First-principles data

* Ru₂As₃P (Pm), Ru-site Re (next to 5 As and 1 P), 1/8 substitution: rVV10 calculated energy gap between occupied and unoccupied states 0.000 eV
* SnGe3Si6 (R3m), As substituting for Si (site 6 of 6), 1 in 42: DFT-r2SCAN calculated energy gap between occupied and unoccupied states 0.000 eV
* InGa₅Sb₆ (P3m1), neutral In on the Ga site (site 1 of 5), periodic cell with 48 atoms: DFT-PBEsol calculated energy gap between occupied and unoccupied states 0.000 eV
* BaInSb (Pnma), Sb-site Ge, 1/8 substitution: DFT-HSE06 calculated energy gap between occupied and unoccupied states 0.000 eV
* Ga₆N₃P₂As (C222), Ga-site Hg (site 2 of 2), Hg doping level: 8.33%: r²SCAN+D4 calculated energy gap between occupied and unoccupied states 0.000 eV
* chalcopyrite-type zinc silicon diphosphide, Zn-site Mg, 1/8 substitution: DD-RSH-CAM calculated energy gap between occupied and unoccupied states 1.965 eV
* Ga₅Al₃As₂Sb₆ (Pm), neutral Al vacancy (next to 4 Sb), periodic cell with 32 atoms: DFT-HSE06 calculated energy gap between occupied and unoccupied states 0.000 eV
* rhenium dioxytrifluoride (P2₁/c), O-site N (site 2 of 2), 1/16 substitution: DFT-HSE06 calculated energy gap between occupied and unoccupied states 2.960 eV, M_tot per cell 1 μ_B, highest spin magnetic moment among all atomic sites 0.542 μ_B
* 1T-stannic selenide (P-3m1), Se-site Bi, 1/18 substitution: rev-vdW-DF2 calculated energy gap between occupied and unoccupied states 0.000 eV
* ZnV2O6 (C2), Mg substituting for V, 1 in 8: DFT-HSE06 calculated energy gap between occupied and unoccupied states 1.452 eV, M_tot per cell 3 μ_B, highest spin magnetic moment among all atomic sites 1.041 μ_B
* Ga₇AlAsSb₇ (R3m), neutral Al on the Ga site (site 2 of 7), periodic cell with 48 atoms: r²SCANh calculated energy gap between occupied and unoccupied states 0.162 eV
* LaSbP₂ (Cm), La-site Ba, 1/9 substitution: DFT-PBEsol calculated energy gap between occupied and unoccupied states 0.000 eV
* UPdCu4 (F-43m): PBEsol+SOC calculated energy gap between occupied and unoccupied states 0.000 eV
* In₈As₇Sb (R3): r²SCAN+SOC calculated energy gap between occupied and unoccupied states 0.051 eV
* In₃Ga₃N₂As₄ (Cm), N-site O, 1/6 substitution: DFT (LDA) calculated energy gap between occupied and unoccupied states 0.000 eV
* MgCu₂SiS₂Se₂ (C2), S-site N, 1/8 substitution: DD-RSH-CAM calculated energy gap between occupied and unoccupied states 1.997 eV, M_tot per cell 1 μ_B, highest spin magnetic moment among all atomic sites 0.821 μ_B
* Ga₂AlNP₂ (P3m1), Al-site Si (next to 4 P), 1/6 substitution: DFT (LDA) calculated energy gap between occupied and unoccupied states 0.000 eV
* Zn₂CrAl₃O₈ (R-3m), neutral Al vacancy, periodic cell with 28 atoms: DFT-HSE06 calculated energy gap between occupied and unoccupied states 0.000 eV, M_tot per cell 3 μ_B, highest spin magnetic moment among all atomic sites 2.094 μ_B
* In6AlPAs6 (Imm2): BLYP calculated energy gap between occupied and unoccupied states 0.000 eV
* Mg₂Hg₄Se₃Te₃ (P1), neutral Mg vacancy (next to 3 Se and 1 Te), periodic cell with 36 atoms: DFT-PBEsol calculated energy gap between occupied and unoccupied states 0.000 eV
* monoclinic zinc diarsenide, Zn-site Sb (site 2 of 2), 1/8 substitution: DFT-PBEsol calculated energy gap between occupied and unoccupied states 0.000 eV
* Tl₂PdCl₃Br (Amm2): r²SCANh calculated energy gap between occupied and unoccupied states 1.788 eV
* V₂CrGaO₆ (R3): HISS calculated energy gap between occupied and unoccupied states 3.986 eV, highest spin magnetic moment among all atomic sites 2.575 μ_B
* Al7P4Sb3 (R3), neutral Sb vacancy, 42-atom cell: DD-r²SCANH calculated energy gap between occupied and unoccupied states 0.919 eV, M_tot per cell 1 μ_B, highest spin magnetic moment among all atomic sites 0.089 μ_B
* BaSrCu (P1): r²SCANh (remark: doubtful) calculated energy gap between occupied and unoccupied states 0.161 eV
* Cd₃Hg₄Te₇ (Cm): r²SCAN+D3(BJ) calculated energy gap between occupied and unoccupied states 0.174 eV
* MgSb₄Te₇ (P-3m1), neutral Mg vacancy, periodic cell with 48 atoms: rVV10 calculated energy gap between occupied and unoccupied states 0.000 eV
* Sn₇Ge₉ (P1), neutral Sn vacancy (site 6 of 7), periodic cell with 32 atoms: r²SCAN+rVV10 calculated energy gap between occupied and unoccupied states 0.000 eV
* CaMgP (I4/mmm): r²SCAN+D4 calculated energy gap between occupied and unoccupied states 0.000 eV
* RaGa₂SiSe₆ (P1), neutral H in an interstitial position, periodic cell with 30 atoms: r²SCAN0 calculated energy gap between occupied and unoccupied states 2.635 eV, M_tot per cell 1 μ_B, highest spin magnetic moment among all atomic sites 0.227 μ_B
* germanium (P4₃2₁2), substitutional Cd dopant (site 1 of 2), 1/48 substitution: DFT-HSE06 calculated energy gap between occupied and unoccupied states 0.111 eV
* CsTlIn₂I₄ (P2/m), Cs-site Ba, 1/4 substitution: DFT-HSE06 calculated energy gap between occupied and unoccupied states 0.000 eV